DFT results

[LAK on r²SCAN geometries] amorphous In-Ga-Zn oxide (In:Ga:Zn = 3:1:2), O atom (bonded to 1 In, 1 Ga and 2 Zn at 2.01 to 2.29 Å), defect-free, quenched sample 1 (remark: such values missed their lab check; a learned potential made the glass): quadrupole coupling C_Q of ¹⁷O = 1.95 MHz
[r²SCAN+rVV10] otherwise H-covered Si0.25Ge0.75(001)-2×1, reaction Cl* + H* → HCl(g) (recombinative desorption) at the two atoms of one dimer (Si-Cl and Si-H), 2.51 nm² cell (remark: not checked against measurements; one random arrangement of the alloy): reaction energy (to the separated products) = 3.01 eV, reaction energy (to the adsorbed products, before desorption) = 2.74 eV, desorption energy of the gaseous product = 0.28 eV
[LDA on r²SCAN+rVV10 geometries] freestanding (101)-oriented Hf0.5Zr0.5O2 thin film 8 cation layers thick, cut from the ferroelectric orthorhombic Pca2_1 phase, polar axis c, Hf and Zr in alternate planes, at -3% biaxial strain, with 1 × (OH⁻ added on the positive face and H⁺ added on the negative face) per 35 Å² cell (remark: not checked against measurements; rough, as the bare film leaves this phase): energy change from the bare film (per pair of charges put on the faces, taking up H2O, negative if favorable) = -3.906 eV
[RPBE//rev-vdW-DF2] O/W(110) adlayer system with atomic O, 1.14 nm² of surface per periodic cell (remark: the surface itself rearranges; at best metastable in rev-vdW-DF2): mean formation energy per adsorbate (19.3 per nm², against O2(g)) = -2.77 eV
[r²SCAN+rVV10] native oxide of tungsten, modeled as amorphous WO3 with 4.1 OH per nm², reaction Ru(tmm)(CO)3 → Ru(tmm)(CO)2* + CO (Ru(tmm)(CO)3 = tricarbonyl(trimethylenemethane)ruthenium) at a full inhibitor layer of acetic acid (bound by AcOH + OH* → C2H3O2* + H2O; 3.4 per nm²), less one molecule per cell,, cell footprint 1.46 nm² (remark: not checked against measurements; one patch of a glass that a learned potential made; the separated products may be too high): reaction energy (from the separated reactants to the separated products) = 0.93 eV
[r²SCAN+rVV10 with its own Born charges and ε∞] SrZrO3 in its perovskite form, film orientation: (111), biaxial strain: -2%, SG: P21/c, axes: pseudocubic a ≤ b ≤ c, T: 0 K, single domain, constant strain (remark: not checked against measurements): static permittivity along a = 29.2, static permittivity along b = 28.5, static permittivity along c = 28.5
[scalar-relativistic LDA] single gas-phase pair of neutral Fe and Sb atoms, state: lowest found, energy reference: free atoms (remark: not checked against measurements): interaction energy (0.3 Å apart) = 8329.2 eV, interaction energy (0.35 Å apart) = 5619.4 eV, interaction energy (0.4 Å apart) = 3924.4 eV, interaction energy (0.45 Å apart) = 2833.8 eV, interaction energy (0.5 Å apart) = 2051.1 eV, interaction energy (0.6 Å apart) = 1089.9 eV
[PBEsol + defect scattering theory] Ni5Al3 (Cmmm), Cl incorporated on the Ni sublattice, Ni site at Wyckoff position 2a, cell with a < b (remark: not checked against measurements): residual resistivity in the dilute limit (averaged over directions) = 40.7 μΩ cm per at.%
[LDA + Landauer transport] Mn substituting for Sc at the Σ5 (310)[001] symmetric tilt grain boundary in L12 Al3Sc, segregant areal density 0.95 nm^-2 (remark: the same calculation in r2SCAN missed its lab check on pure metals' clean boundaries; what a magnetic solute adds depends strongly on the functional; may not be converged): specific resistance of one spin channel alone (spin up) = 4.24 fΩ m², specific resistance of one spin channel alone (spin down) = 3.75 fΩ m²
[r²SCAN + harmonic transition-state theory] an O vacancy near the interface of amorphous Al2O3 on amorphous InGaZn4O7, 1.3 Å into the amorphous Al2O3 from interface 2, total charge +1, reaction: H in the O vacancy → the vacancy + H on a nearby anion (remark: one path at one site in one model; only H's modes are counted; no tunnelling; not checked against measurements): kinetic isotope effect on the forward rate, hydrogen over deuterium (at 125 °C) = 2.1, kinetic isotope effect on the forward rate, hydrogen over deuterium (at 400 °C) = 1.7
[PBEsol + defect scattering theory] Al3V (I4/mmm), off-center substitutional Cl at the Al site, 4d Wyckoff site of Al, TiAl3 structure type, Pearson symbol tI8 (remark: not checked against measurements; only the initial slope, as a whole at.% may add far less; it's magnetic in only some functionals): residual resistivity in the dilute limit (averaged over directions) = 288 μΩ cm per at.%
[rev-vdW-DF2] cyclo[CH2CH2CH2CH2CH2] adsorbed on Mo/N-terminated β-Mo2N(001): zero-point energy change on adsorption = -0.06 eV, net Bader charge on the adsorbate = -0.05 e, work function change on adsorption (one adsorbate per 1.08 nm²) = -0.63 eV, highest harmonic wavenumber of the adsorbate = 3003 cm-1
[HSE06 on r²SCAN geometries] amorphous In-Ga oxide (In:Ga = 1:2), In atom (bonded to 5 O; 3.86 Å from the defect) at an O vacancy (charge 0; the missing O was bonded to 1 In and 2 Ga; nearest metals Ga at 1.6 Å, Ga at 1.8 Å, In at 2.2 Å, Ga at 3.2 Å and Ga at 3.5 Å) (remark: such values missed their lab check, which had only other elements; a learned potential made the glass): quadrupole coupling C_Q of ¹¹⁵In = -262 MHz
[r2SCAN] amorphous In-Ga-Zn oxide (In:Ga:Zn = 10:1:1), O atom (bonded to 3 In and 1 Zn; 3.27 Å from the defect) at interstitial H (charge -1; as a hydroxyl; nearest metals Zn at 2.3 Å, Ga at 2.4 Å, In at 2.6 Å, In at 2.6 Å and In at 2.9 Å) (remark: not checked against measurements; a learned potential made the glass; it may ionize in a larger cell; metals trap two of the electrons, and in HSE06 such forms are almost never as stable as charge +1; includes a lasting rearrangement of the glass; without the cell's charged background, about 0.2 eV higher per unit of positive charge; with the core hole its sign may differ): initial-state O 1s binding-energy shift (relative to its element's mean in the defect-free film) = -0.30 eV, initial-state O 1s binding-energy shift (relative to the same atom without the defect) = -0.34 eV
[harmonic transition-state theory on rev-vdW-DF2] reaction Ni(CH2CHCH2)(Cp)* + O* → Ni(cyclo[CCHCHCHCH])(CH2CHCH2)* + OH* on Ni(111) (remark: this method missed its lab check on barriers; a lower minimum lies just before the saddle): log10 of the forward rate constant in s⁻¹ (200 °C, per site at unit coverages) = 2.7, log10 of the forward rate constant in s⁻¹ (300 °C, per site at unit coverages) = 4.5, log10 of the forward rate constant in s⁻¹ (400 °C, per site at unit coverages) = 5.8
[PBEsol] α-cristobalite SiO2(101) with 4.9 single silanols per nm², band of the Si-O stretch of OH bonded to Si (mixed with the motion of the slab's own bonds; one mode per cell) at the reacting site after the step O-H* + Hf(OMe)4 → O-Hf(OMe)3* + MeOH, 1.6 nm² cell (remark: not checked against measurements; the product may have lower forms; rough, from few k-points): infrared intensity (per cell, summed over both in-plane directions) = 130 km/mol
[harmonic transition-state theory on optB88-vdW//rev-vdW-DF2] dissociation of adsorbed Al(Me-amd)I2 into adsorbed AlI2 and adsorbed Me-amd on the Al/Ir-terminated (110) surface of IrAl, Me-amd: N,N'-dimethylacetamidinate (remark: the same calculation in rev-vdW-DF2 missed its lab check on barriers): log10 of the backward rate constant in s⁻¹ (300 °C, per site at unit coverages) = 13.1, log10 of the reaction probability per collision from the gas (300 °C) = 0.0
[r2SCAN] Ti at the Rh(111)/TiN(111) coincidence interface with N-terminated TiN, 1 solute per 1.00 nm², 16:13 surface unit cell match, twist angle 13.9°, TiN strain -0.4% and -0.4% (remark: this method missed its lab check; an idealized interface, with no sites tried inside the TiN; the host has moments that may be an artifact): Rice-Wang change in the work of separation per solute atom (negative if embrittling) (solute on the Rh fracture surface) = 0.91 eV, change in the work of separation per area (solute on the Rh fracture surface) = 0.15 J/m²
[PBEsol ΔSCF on r²SCAN geometries] InGaZnO4 (P2/m), Al on Ga's site next to interstitial O, Ga and Zn ordered in rows, charge 0, on the O site with 1 Ga at 1.94 Å and 3 In at 2.21 to 2.23 Å, atom: O with 1 O at 1.45 Å, 1 Al at 1.83 Å and 1 In at 2.19 Å, part of the defect (remark: such values missed their lab check): core-level O 1s binding-energy shift (relative to the mean over O's sites in the perfect crystal) = 1.63 eV
[r2SCAN] Ni3Al (Pm-3m), interstitial Cl, another low site, Cl next to 6 Ni, host Ni displaced off the lattice sites, 1.21 Å from the nearest ideal Ni site (remark: run without spin, though r2SCAN would give the crystal moments): vibrational energy ħω of Cl in the fixed host (lowest of three modes) = 47 meV, vibrational energy ħω of Cl in the fixed host (middle of three modes) = 47 meV, vibrational energy ħω of Cl in the fixed host (highest of three modes) = 52 meV
[RPBE] Si DB backed by three Si atoms near the Si(001)/HfSiO4 interface, 0.6 Å into the Si from interface 1, the upper (001) face of Si against HfSiO4, total charge 0, reaction: Si• + HF → Si-F + H (remark: one path at one site in one model; the released atom ends up bonded, not free; more than one step, with one saddle converged; not checked against measurements): energy of the transition state relative to the neutral dangling bond alone and HF in the gas = 1.26 eV
[rev-vdW-DF2] surface reaction SiH3CH3* → SiH2CH3* + H* on the Si-terminated IrSi(011) surface (axes b < a < c) (remark: this method missed its lab check; the saddle has no imaginary mode on a rigid slab; it probably has a faster way to split; the saddle is mainly another motion than the bond's breaking): activation barrier from the adsorbed reactant = 0.04 eV, energy of the transition state relative to the gas-phase reactant = -0.35 eV
[r²SCAN+rVV10//PBE0-D3(BJ)] the gas-phase reaction Al(CH2CHCH2)I2 → AlI + CH2CHCH2I (remark: not checked against measurements): reaction enthalpy at 298 K = 275.2 kJ/mol
[ωB97M-V//ωB97X-D3(BJ)] gas-phase dissociative electron attachment e⁻ + PH2Et → PHEt + H⁻ (remark: not checked against measurements): thermochemical threshold energy at 0 K = 2.71 eV